We ran r2SCAN on AgZn2GaO4 (space group Fmm2) and found that its median energy of optical transitions is 6.773 eV.
We ran GAM on NaZrPO5 (space group C2/c) and found that its median energy of optical transitions is 9.132 eV.